DFT-PBE run on CoNiF4 in Cmmm finished: near-E_F spin polarization = -47.54 %, largest on-site spin moment = 2.512 μB
DFT (r2SCAN) run on hexagonal NiFe(11-20) surface in P-6m2, 6.2 Å thick (remark: doubtful) finished: near-E_F spin polarization = -59.53 %
DFT-PBE run on hcp Ni(11-20) surface in P63/mmc, 7.5 Å thick finished: near-E_F spin polarization = -81.76 %, largest on-site spin moment = 0.771 μB
DFT-PBEsol run on cubic TiAg3 in Pm-3m finished: near-E_F spin polarization = 44.11 %, largest on-site spin moment = 1.288 μB
DFT (r2SCAN) run on WVS4 in P-6m2, neutral Li interstitial, 24-atom cell finished: near-E_F spin polarization = -71.61 %, net magnetic moment of the simulation cell (spin only) = 2.976 μB, largest on-site spin moment = 0.760 μB
DFT (r2SCAN) run on tetragonal ThCo2Si2 in I4/mmm, As-for-Si substitution, 1 out of 10 (remark: doubtful: the average over energy may be far from the value at the Fermi level itself, and can even change the other way) finished: near-E_F spin polarization = 16.75 %
DFT-PBE run on La2NiS4 in I4/mmm, (100) surface, 9.4 Å film (remark: doubtful) finished: near-E_F spin polarization = -53.19 %
DFT-PBE run on monoclinic TiCrFe2S4 in P2/m (remark: doubtful: the average over energy may be far from the value at the Fermi level itself, and can even change the other way) finished: near-E_F spin polarization = -63.36 %
DFT-PBE run on monoclinic Pt2Ni3(100) surface in C2/m, 3.7 Å thick finished: near-E_F spin polarization = -70.05 %, largest on-site spin moment = 0.873 μB
DFT-PBE run on cubic MnZn(110) surface in Pm-3m, 4.2 Å thick (remark: not the ground state; doubtful) finished: near-E_F spin polarization = -63.02 %
DFT-PBE run on cubic Co2CrSi in Fm-3m, Ga-for-Si substitution, 1 out of 8 (remark: doubtful: the average over energy may be far from the value at the Fermi level itself, and can even change the other way) finished: near-E_F spin polarization = 84.41 %
DFT-PBE run on beta-MnO2(100) surface, 6.7 Å thick (remark: not the ground state; doubtful) finished: near-E_F spin polarization = 97.61 %
r2SCAN+rVV10 run on CoNi in R-3m, (11-20) surface, 7.3 Å film (remark: doubtful) finished: near-E_F spin polarization = -73.18 %
DFT-PBE run on D03 Fe3Si(110) surface, 7.9 Å thick finished: near-E_F spin polarization = -39.41 %, largest on-site spin moment = 2.656 μB
DFT (r2SCAN) run on Hf4TiC5 in C2/m, Mn substituting for Hf (site 2 of 2), 1 in 12 finished: near-E_F spin polarization = 1.59 %
PW91 run on Fe3Pt, (111) film, about 9 Å thick, with Ni for the outermost Fe (remark: doubtful) finished: near-E_F spin polarization = -70.58 %